Computed values

When Pd_{In} in zinc-blende InP in F-43m, cubic is calculated with r²SCAN+rVV10, the Pd–P nearest-neighbour bond length for charge 0 is 2.36 angstrom, the off-center displacement of Pd (charge state 0) is 0.07 angstrom, the Pd–P nearest-neighbour bond length for charge -2 is 2.35 angstrom and the off-center displacement of Pd (charge state -2) is 0.01 angstrom.